BiSn2SbSe2S3 (Cm) by PBE0 (remark: doubtful: it includes the strain energy of another functional's geometry) => excess enthalpy over a mechanical mixture of Cm Sn2BiSbSe5 and Cm Sn2BiSbS5 -4.150 meV per atom
Sn2BiSbSe4S (Cm) by GGA-PBEsol (remark: doubtful: the cell and its end members may not have kept one structure) => excess enthalpy over a mechanical mixture of Cm Sn2BiSbSe5 and Cm Sn2BiSbS5 9.720 meV per atom